Simulation summary

Compound; Symmetry; System; Functional; Remark; Result; expt.
InGaAl4As6; P3m1; neutral Al-on-As antisite (site 2 of 6), 48-atom cell; r2SCAN; -; computed energy gap between occupied and unoccupied states 0.000 eV; -
YSc4Pd5; P4/mmm; (110) face, 7.0 Å thin film; r2SCAN; -; work function φ 3.58 eV; -
W4Te5S3; Cm; -; r2SCAN+rVV10; -; "directional harmonic mean hole mass ⟨1/mh*⟩⁻¹ 1.464 m₀; Hill-averaged shear modulus GH 31.98 GPa; E_Hill 77.22 GPa; energy of mixing ΔE_mix (reference states: WS2 and WTe2, both in space group P63/mmc) 34.65 meV per atom; isotropic Poisson ratio (VRH) 0.207"; -
lime (CaO); -; Sr incorporated on the Ca sublattice, 1/27 substitution; BLYP; -; "computed largest energy gap near the Fermi level 3.700 eV; computed energy gap between occupied and unoccupied states 3.700 eV"; undoped CaO (rocksalt, Fm-3m): band gap = 6.9 eV
WCu4; Pm; -; HSE06; -; DOS within ~0.4 eV of EF 0.431 states/eV per atom; -
AgCd2AlSe4; I-42m; (100) face, 12.0 Å thin film; LDA; -; ionization potential 5.89 eV; -
Hf3WC4; C2/m; (010) surface, 4.8 Å film; PET-OMAD-S (machine-learned potential); -; surface energy 3.55 J/m2; -
CaInBr3; Cmcm; (110) surface, 8.0 Å film; HSE06; -; computed band gap Eg 3.77 eV; -
Sr3Ti2AlO9; P-3m1; neutral vacant Ti site, 45-atom supercell, elemental reference states; r2SCAN+rVV10; -; defect formation enthalpy ΔHf 17.42 eV; -
Hf4GaSnN2; P-6m2; Nb incorporated on the Hf sublattice (site 2 of 2), 1/16 substitution; r2SCAN+SOC; doubtful: it includes the strain energy of another functional's geometry; substitution energy E_sub 0.86 eV; -
SrCaInN; Cmcm; -; PBEsol; -; "DOS within ~0.2 eV of EF 0.337 states/eV per atom; Hill-averaged shear modulus GH 27.88 GPa; E_Hill 68.62 GPa; isotropic Poisson ratio (VRH) 0.231; aggregate compressional wave velocity VP 4.198 km/s; shear sound speed (polycrystalline) 2.484 km/s"; -
SbTaO4; Pnna; -; LDA; -; "computed largest energy gap near the Fermi level 2.938 eV; computed energy gap between occupied and unoccupied states 2.938 eV"; SbTaO4 (phase not stated): band gap = 3.7 eV (powder)
Co3Pt2NiSi3; P3m1; (11-20) surface, 7.6 Å film; r2SCAN; -; magnetization M 0.25 μ_B/atom; -
VWMoGe6; Fmm2; (100) face, 9.3 Å thin film; r2SCAN; -; surface energy 1.69 J/m2; -
HfNbAg2Ge4; Imma; -; r2SCAN; -; "density ρ 9.364 g/cm3; avg. NN distance rNN 2.713 Å; length of lattice vector a 5.359 Å; lattice constant b 5.360 Å; lattice parameter c 19.21 Å; average nearest-neighbor distance around Hf (CN = 12) 2.964 Å"; -
β-copper iodide; P-3m1; 2D slab, 3L; HSE06+D3; -; computed band gap Eg 3.08 eV; bulk CuI (sphalerite, F-43m): band gap = 2.95 eV (298 K, direct)
La4AsPTe2; Pmm2; -; LDA+SOC; doubtful: it includes the strain energy of another functional's geometry; ΔEf -1.59 eV atom⁻¹; -
CaLaRh2Sn4; P-1; -; LDA; -; DOS within ~0.4 eV of EF 0.445 states/eV per atom; -
Ti4CrPd3; P4/mmm; -; MACE-MPA-0 (machine-learned potential); -; bulk modulus K 153 GPa; -
LaAuS2; Pbcm; neutral Cu in an interstitial position, cell size N_atoms = 32; r2SCAN; doubtful; "total magnetization of the cell 0.000 μB; maximum site-projected spin moment 0.000 μB"; -
Mo15SiSb11; Cm; -; r2SCAN; -; DOS within ~0.4 eV of EF 0.542 states/eV per atom; -
SrRu2O6; P63/mcm; (10-11) surface, 4.1 Å film; MACE-MPA-0 (machine-learned potential); doubtful; surface energy 0.65 J/m2; -
aluminum telluride; R-3; -; CAM-B3LYP; -; computed band gap Eg 2.71 eV; Al2Te3 (phase not stated): band gap = 2.5 eV
CuZnGaSe3; Cm; (010) face, 4.0 Å thin film; HSE06; -; electron affinity χ 3.21 eV; -
Cd4As5P3; P1; -; mTASK; doubtful; directional harmonic mean hole mass ⟨1/mh*⟩⁻¹ 0.608 m₀; -
CuPdBiSe3; P212121; (001) surface, 6.7 Å film; r2SCAN; -; electron affinity χ 4.50 eV; -
MnPd12Sb3; P4/mmm; -; mBEEF; -; "DOS within ~0.4 eV of EF 0.418 states/eV per atom; spin polarization near EF -5.05 %; maximum site-projected spin moment 4.266 μB"; -
Ge5Si9C2; Pmm2; -; r2SCAN-L; -; DOS within ~0.4 eV of EF 0.033 states/eV per atom; -
KUF6; R-3; (11-20) face, 3.8 Å thin film; HSE06; -; ionization potential 8.32 eV; -
SrGeN2; P2_1/c; (001) face, 7.9 Å thin film; r2SCAN; -; ionization potential 3.37 eV; -
Ni2AuSe3; P-3m1; In incorporated on the Au sublattice, 1/6 substitution; r2SCAN; -; DOS within ~0.4 eV of EF 0.261 states/eV per atom; -
Ti4CrAlN2; P-6m2; (11-20) face, 7.3 Å thin film; HSE06; doubtful: this k-mesh is coarse for a metal; work function φ 3.16 eV; -